Simulation summary

PET-OMat-S (machine-learned potential) gives Ba₄ZnAg₂Al (Pmm2) (remark: doubtful: the cell and its end members may not have kept one structure) an E_mix (ref. Ba₄Zn₃Al and Ba₄Ag₃Al, both Pmm2) of 2.715 meV/atom.